Compound; Symmetry; Case; Method; Remark; Electron work function [eV]
CoMnGe(10-10) slab; P63/mmc, No. 194; 10.4 Å thin film; HSE06; doubtful; 4.71
Au3Ca2Sr(110) slab; P4/mmm, No. 123; 10.3 Å thin film; r²SCAN; -; 2.66